| Formula | System | Method | Remark | ΔH_298K for the reaction [eV] |
|---|---|---|---|---|
| TiSi2(s) formation via TiCl4(g) + 8 SiH3Cl(g) → TiSi2(s) + 6 SiH2Cl2(g) + 6 H2(g) | - | ωB97M(2) with measured sublimation enthalpies and rev-vdW-DF2's formation energy of the solid | the same calculation in ωB97M-V missed its lab check | -1.40 |
| WSi2(s) formation via W(CO)6(g) + 2 SiH4(g) → WSi2(s) + 6 CO(g) + 4 H2(g) | - | CCSD(T) with measured sublimation enthalpies and rev-vdW-DF2's formation energy of the solid | - | 1.19 |
| reaction Co(acac)2(g) + 4 Zn(C2H5)2(g) → Co(s) + 4 Zn(g) + 2 CH3CCH(g) + 8 C2H4(g) + 4 CO(g) + 7 H2(g) | acac: acetylacetonate | ωB97M(2) with measured sublimation enthalpies | the same calculation in ωB97M-V missed its lab check | 15.85 |
| reaction Ni(CH2CHCH2)Cp(g) + 16 H2O(g) → Ni(s) + 8 CO2(g) + 21 H2(g) | - | ωB97M(2) with measured sublimation enthalpies | the same calculation in ωB97M-V missed its lab check | 6.18 |